{"formula": "MgO", "sg": "Fm-3m, No. 225", "xc": "r2SCAN", "maximum phonon frequency [THz]": 21.5, "direction-averaged v_ST [km s⁻¹]": 5.70, "fast S-wave velocity V_S1 averaged over propagation directions [km s⁻¹]": 6.40, "longitudinal speed of sound v_L averaged over all directions [km s⁻¹]": 9.86}
{"formula": "zinc blende InAs", "sg": "F-43m, No. 216", "xc": "HSE06 (partly with r²SCAN force constants)", "maximum phonon frequency [THz]": 7.27, "direction-averaged v_ST [km s⁻¹]": 2.24, "fast S-wave velocity V_S1 averaged over propagation directions [km s⁻¹]": 2.58, "longitudinal speed of sound v_L averaged over all directions [km s⁻¹]": 4.29}
{"formula": "wurtzite AlN", "xc": "HSE06 (partly with r²SCAN force constants)", "maximum phonon frequency [THz]": 27.7, "direction-averaged v_ST [km s⁻¹]": 6.08, "fast S-wave velocity V_S1 averaged over propagation directions [km s⁻¹]": 6.35, "longitudinal speed of sound v_L averaged over all directions [km s⁻¹]": 10.9}
{"formula": "zinc-blende AlP", "sg": "F-43m", "xc": "PBEsol (partly with r²SCAN force constants)", "maximum phonon frequency [THz]": 14.6, "direction-averaged v_ST [km s⁻¹]": 4.13, "fast S-wave velocity V_S1 averaged over propagation directions [km s⁻¹]": 4.84, "longitudinal speed of sound v_L averaged over all directions [km s⁻¹]": 8.00}
{"formula": "3C-SiC", "sg": "F-43m", "xc": "r2SCAN", "maximum phonon frequency [THz]": 29.3, "direction-averaged v_ST [km s⁻¹]": 7.46, "fast S-wave velocity V_S1 averaged over propagation directions [km s⁻¹]": 8.67, "longitudinal speed of sound v_L averaged over all directions [km s⁻¹]": 12.6}